{"compound": "Ag5Nb8O24", "space_group": "P222", "method": "r2SCAN", "bulk modulus [GPa]": 149}
{"compound": "Ge9N10", "space_group": "P63/m", "method": "r2SCAN", "mass per unit volume [g/cc]": 4.46, "formation energy ΔEcp relative to the most competing phases [meV/atom]": 104, "cohesive energy per atom [eV per atom]": 4.40}
{"compound": "KNb6Ga2Sn2Sb4", "space_group": "P6/mmm", "method": "r²SCAN+rVV10", "mass per unit volume [g/cc]": 6.31, "formation energy ΔEcp relative to the most competing phases [meV/atom]": 224, "cohesive energy per atom [eV per atom]": 4.55, "DOS at the Fermi level [per eV per atom]": 0.77}
{"compound": "Ni3InPbS2", "space_group": "R-3m", "method": "r2SCAN", "magnetization M [Bohr magnetons per atom]": 0.00}
{"compound": "K2Ba3O4", "space_group": "R-3m", "method": "r2SCAN", "volume [A^3/atom]": 21.4}
{"compound": "cotunnite-type CaF2", "experiment": "CaF2 (Fm-3m): density 3.19 g/cm³ (single crystal), cohesive energy 370 kcal/mol, or 5.35 eV per atom (total bonding energy per mole of formula units)", "method": "r2SCAN", "mass per unit volume [g/cc]": 3.52, "formation energy ΔEcp relative to the most competing phases [meV/atom]": 35, "cohesive energy per atom [eV per atom]": 5.49}
{"compound": "Y8ZrN11", "space_group": "P4/mmm", "method": "r2SCAN", "ΔHf [eV per atom]": -1.71}
{"compound": "L10 PdCd (101)", "method": "r2SCAN", "work function φ [eV]": 4.47}
{"compound": "Sc4Pb3", "space_group": "I-43d", "method": "r2SCAN", "volume [A^3/atom]": 24.8}
{"compound": "D019 WIr3", "method": "r2SCAN", "ΔHf [eV per atom]": -0.37}
{"compound": "LiCa3AlAs2S2", "space_group": "R3m", "system": "neutral vacant sulfur site", "method": "r²SCAN+rVV10", "net moment change per monovacancy (ΔM_vac) [μB]": 0.00}
{"compound": "NaSrTeF", "space_group": "P4/nmm", "method": "r²SCAN+rVV10", "elastic shear modulus [GPa]": 22, "modulus of elasticity [GPa]": 55}
{"compound": "BeSiP2", "space_group": "Pna21", "method": "r²SCAN+rVV10", "ΔHf [eV per atom]": -0.44}
{"compound": "Sc4Hf2C5", "space_group": "C2/m", "method": "r2SCAN", "magnetization M [Bohr magnetons per atom]": 0.00}
{"compound": "BaNb2O6", "space_group": "P-3", "method": "r2SCAN", "self-trapping energy EST for electrons [eV]": 0.89, "energy of the self-trapped electron level below the conduction band edge [eV]": 2.25, "depth of the small electron polaron state localised on niobium [eV]": 2.25}
{"compound": "Y7Cr8O24", "space_group": "Cm", "method": "r2SCAN", "volume [A^3/atom]": 10.9}